DFT results

HSE06 hybrid DFT predicts that one Cl atom replacing one O atom in a-InGaZnO$_{4}$ at a reduced density of 5.24 g/cm³ (O site originally coordinated by two Ga at 1.81 and 1.86 Å and one Zn at 2.00 Å) (remark: a learned potential made the glass; not checked against measurements; one site in one model) has a reaction energy of filling the O vacancy (negative if favourable) (from ½Cl2, charge 0 when empty and +1 when filled, Fermi level at the conduction band minimum) of -1.72 eV and a reaction energy of filling the O vacancy (negative if favourable) (from ½Cl2, charge +2 when empty and +1 when filled, Fermi level at the conduction band minimum) of -2.94 eV.